{"formula": "a-InGaZnO4", "case": "O atom (bonded to 1 In, 1 Ga and 2 Zn; 3.82 Å from the defect) at interstitial H (charge -1; as a hydroxyl; nearest metals In at 2.4 Å, Zn at 2.5 Å, Ga at 2.6 Å, Zn at 2.9 Å and In at 3.0 Å)", "xc": "DFT (r2SCAN)", "remark": "not checked against measurements; a learned potential made the glass; the structure isn't a minimum in HSE06; it may ionize in a larger cell; metals trap two of the electrons, and in HSE06 such forms are almost never as stable as charge +1; without the cell's charged background, about 0.2 eV higher per unit of positive charge; with the core hole its sign may differ", "initial-state ΔBE(O 1s) vs. the O mean in the defect-free film [eV]": 0.87, "initial-state O 1s core-level binding energy shift relative to the same atom in the defect-free structure [eV]": 0.51}